{"formula": "the reaction SiH2SiH2* → 2 SiH2* on Co/Si-terminated CoSi(100) precovered with 12.8 Si per nm²", "case": "1.17 nm² cell", "xc": "harmonic transition-state theory on RPBE//rev-vdW-DF2", "log10(k_rev/s⁻¹) at 300 °C, per site at unit coverages": 4.2}
{"formula": "gas-phase dissociative electron attachment e⁻ + SnMe2(CF3) → SnMe2⁻ + CF3", "xc": "r²SCAN-D4//ωB97X-D3(BJ)", "remark": "not checked against measurements", "0 K thermochemical threshold energy [eV]": 0.81}